Computed values

compound & symmetry & system & theory & remark & result \\
\hline
InZr2C & R3m & - & r2SCAN+rVV10 & - & density of states within about 0.2 eV of the Fermi level 0.261 states/eV per atom; mean Fermi velocity 5.988 10⁵ m/s \\
NiIrYP2 & I-4m2 & - & DFT (r2SCAN) & - & density of states within about 0.2 eV of the Fermi level 0.607 states/eV per atom; Drude plasma energy (mean over directions) 4.022 eV; Drude plasma energy (in the basal plane) 3.259 eV; Drude plasma energy (along c) 5.225 eV; resistivity times mean free path, ρλ (mean over directions) 13.32 10⁻¹⁶ Ω m²; resistivity times mean free path, ρλ (in the basal plane) 17.91 10⁻¹⁶ Ω m² \\
In2BiSbTe6 & Cm & - & OFR2 & - & density of states within about 0.2 eV of the Fermi level 0.100 states/eV per atom \\
AgGeSeS2 & C2/m & - & v2-sregTM & - & density of states within about 0.2 eV of the Fermi level 0.605 states/eV per atom \\
NiAuIn & Imma & - & rVV10 & - & density of states within about 0.2 eV of the Fermi level 0.479 states/eV per atom \\
AlCu2Sr & R-3m & - & vdW-DF2 & - & density of states within about 0.2 eV of the Fermi level 0.520 states/eV per atom; mean Fermi velocity 6.306 10⁵ m/s; shear modulus (Hill average) 24.94 GPa; Young's modulus (Hill average) 64.09 GPa; elastic constant C11 107.3 GPa; elastic constant C12 38.73 GPa \\
D03 WTa3 & - & - & rSCAN & - & density of states within about 0.2 eV of the Fermi level 1.028 states/eV per atom; mean Fermi velocity 6.293 10⁵ m/s \\
D019 YAl3 & P63/mmc & - & hybrid DFT (HSE06) & doubtful & density of states within about 0.2 eV of the Fermi level 0.273 states/eV per atom \\
Ba5In & P4/mmm & +2.4% biaxial strain in the (100) plane & hybrid DFT (HSE06) & - & density of states within about 0.2 eV of the Fermi level 1.181 states/eV per atom; energy relative to the unstrained cell 5.155 meV/atom; mean in-plane stress, positive in tension 0.584 GPa \\
antiperovskite La3InO & Pm-3m & - & sX-LDA & - & density of states within about 0.2 eV of the Fermi level 0.381 states/eV per atom \\
GaSe & Fm-3m & - & DFT-PBEsol & - & density of states within about 0.2 eV of the Fermi level 0.400 states/eV per atom; mean Fermi velocity 10.18 10⁵ m/s \\
IrPdGe & P4/nmm & - & HSE12s+SOC & - & density of states within about 0.2 eV of the Fermi level 0.480 states/eV per atom \\